Ge2Sb2S5 (P-3m1, trigonal) / DFT-HSE06 / theoretical band gap: 0.69 eV
ordered MgS0.5Se0.25Te0.25 (Imma, orthorhombic), Imma order with 46% unlike pairs / DFT-PBEsol / theoretical band gap: 0.76 eV
Bi4O3Se3, 2D sheet / DFT-PBE / theoretical band gap: 0.71 eV
SrTiNi2Zn (Amm2, orthorhombic) / DFT-r2SCAN / theoretical band gap: 0.00 eV
wurtzite MgTe, -1% biaxial strain in the (0001) plane / GW (G0W0 from PBE) / theoretical band gap: 3.61 eV [observed: unstrained MgTe (β, wurtzite, P63mc): band gap = 3.49 eV (direct)]
ordered Ta0.5Nb0.5ZrSi2 (Pmmm, orthorhombic), at 2.5 GPa / LAK / theoretical band gap: 0.00 eV
GaHF2 (P4/mmm, tetragonal) / MS2 / theoretical band gap: 1.59 eV
GeCSe4 (Cc, monoclinic) / HSE06@PBE / theoretical band gap: 2.00 eV
NiW (Pmm2), -0.5% biaxial strain in the (001) plane / DFT (LDA) / theoretical band gap: 0.00 eV
HfTe2I2, 2D sheet / HSE06@PBE / theoretical band gap: 1.85 eV
LiOH (P4/nmm), -1% biaxial strain in the (001) plane / HSE06@PBE / theoretical band gap: 6.20 eV
TlI, 2D sheet, +3% biaxial strain in its plane / PBE+SOC / theoretical band gap: 2.60 eV
ordered Na0.5K0.5NbO3 (R3, rhombohedral) / AM05 (remark: doubtful) / theoretical band gap: 2.28 eV
ordered Sn0.5Si0.5C (P-4m2, tetragonal), -1.5% biaxial strain in the (110) plane / HSE06@PBE / theoretical band gap: 1.80 eV
Si (Ia-3), at 1.5 GPa / DFT-PBEsol / theoretical band gap: 0.00 eV [observed: Si (BC8, Ia-3) at ambient pressure: band gap = 0.03 eV (direct)]
ScPb2BiO6 (Amm2, orthorhombic) / TPSS / theoretical band gap: 0.00 eV
LaZnGa (P-6m2, hexagonal) / DFT-PBEsol / theoretical band gap: 0.00 eV
HfSSe (P3m1, trigonal), +4.5% shear strain between [1-100] and [11-20] / DFT-HSE06 / theoretical band gap: 1.14 eV
ScYAl2N4 (Pm, monoclinic), on the lattice of ScInAl2N4 / DFT-HSE06 / theoretical band gap: 3.58 eV
Sr4PdO6 (R-3c, rhombohedral), on the lattice of Ca4PdO6 / DFT-PBEsol / theoretical band gap: 1.62 eV
SiO2 (P1, triclinic), +1% biaxial strain in the (001) plane / HSE06@PBE / theoretical band gap: 7.46 eV [observed: unstrained SiO2 (phase not stated): band gap = 9.0 eV (indirect)]
ZnIn2Se4 (I-4), +2% biaxial strain in the (001) plane, other dimensions held / HSE06+D3(BJ) / theoretical band gap: 1.93 eV [observed: unstrained ZnIn2Se4 (defect chalcopyrite, I-4): band gap = 1.82 eV (298 K)]
BaTaO3 (Pm-3m, cubic), +1.5% biaxial strain in the (111) plane / DFT-PBE / theoretical band gap: 0.00 eV
ordered Mg0.5Zn0.5Te (P-4m2, tetragonal), +3% biaxial strain in the (001) plane / HSE06@PBE / theoretical band gap: 2.14 eV